Calculated properties

We ran MACE-MPA-0 (machine-learned potential) on Co2NiSi6 (space group C2/c) and found that its V/N is 13.1 Å³ per atom.